First-principles data

Within r²SCAN+rVV10, Ni(PF3)4-adsorbed α-cristobalite SiO2 (101) surface, 4.9 single silanol groups/nm² (intact molecule, surface coverage 0.61 nm^-2) is found to have an adsorption-induced deformation energy of the surface of 0.04 eV, an E(adsorbate in adsorbed geometry) − E(relaxed free adsorbate) of 0.02 eV, an interaction energy (E_int) of the distorted fragments, adsorbate and surface of -0.82 eV and a dispersion component of the adsorption energy from the nonlocal correlation functional of -0.46 eV.